Formula; System; Functional; Remark; Reaction energy of the ligand's uptake [eV]
CoCl2(10-14) with a single CoCl2 unit added; reaction Co(C2H5)* + Cl* + C2H6(g) → Co(C2H5)2* + HCl(g) at the added Co atom (originally bonded to 4 Cl), 1.49 nm² cell; r2SCAN+rVV10; "not checked against measurements; another spin state is close in energy"; 1.60
bare (0001) surface of α-Al2O3; reaction AlCl3(CH3CN)* + CH3CN(g) → AlCl3(CH3CN)2* at a top Al atom (originally bonded to 3 O), 1.37 nm² cell; r2SCAN+rVV10; "not checked against measurements; a state may be metastable; crowded by its periodic images"; -0.69